formula, space group, system, functional, remark, true compressive stress at 0.8% compression [GPa], true compressive stress at 2% compression [GPa], true compressive stress at 4% compression [GPa], true compressive stress at 5% compression [GPa], true compressive stress at 6% compression [GPa], true compressive stress at 6.5% compression [GPa]
niobium mononitride, No. 225, "under uniaxial compression along [110], all other stress components relaxed", PBEsol, "in r2SCAN the structure is unstable, or nearly so, even before it's strained", 1.97, 5.58, 12.2, 14.8, 16.9, 17.3